According to DFT (PBE), indium aluminum gallium phosphide (In2AlGaP4) [Cm] has a mean distance from Ga to its 4 nearest neighbours of 2.408 Å and a mean distance from Al to its 4 nearest neighbours of 2.398 Å.